Simulation summary

Compound & Symmetry & Case & Functional & Result & lab value \\
\hline
WGeSi & I4mm & - & revPBE & average volume per atom 15 Å³ per atom & - \\
α-elemental tin & Fd-3m & ε_biax = -1.5% in the (001) plane & DFT (PBE) & average DOS within approximately ±0.2 eV of the Fermi level 0.082 states/eV per atom; E_strained − E_unstrained 2.717 meV atom⁻¹; mean in-plane stress σ_∥ (positive = tensile) -0.825 GPa & - \\
IrNi & P-3m1 & - & DFT (PBEsol) & average volume per atom 13 Å³ per atom & - \\
antifluorite Na2Se & Fm-3m & +1% biaxial strain in the (001) plane & DFT (PBE) & E_strained − E_unstrained 0.427 meV atom⁻¹; mean in-plane stress σ_∥ (positive = tensile) 0.492 GPa & - \\
rock-salt sodium iodide & - & - & HSE06 hybrid DFT & calculated direct band gap 4.894 eV & band gap = 5.9 eV \\
NbTi2C3 & P-3m1 & - & r2SCAN meta-GGA & average volume per atom 11 Å³ per atom & - \\
InAl2NAs2 & I-4m2 & - & DFT (PBEsol) & formation energy from the elements -0.4 eV/atom & - \\
B19 MoIr & Pmma & - & DFT (PBEsol) & average DOS within approximately ±0.2 eV of the Fermi level 0.670 states/eV per atom; average v_F 5.757 10⁵ m/s; direction-averaged ω_p 6.975 eV; direction-averaged ρλ 6.665 10⁻¹⁶ Ω m² & - \\